Simulation summary

Crystal	Space group	Functional	Atomic volume [Å³ per atom]
ScAl2BP4	P3m1	PBE	19.7